Calculated properties

compound & space group & functional & remark & ΔH_mix relative to CuCoSnSe4 (Imma) and CuCoTiSe4 (Imma) [meV/atom] \\
\hline
Cu2Co2TiSnSe8 & C2/m & DFT (r2SCAN) & doubtful: the cell and its end members may not have kept one structure & 9.944 \\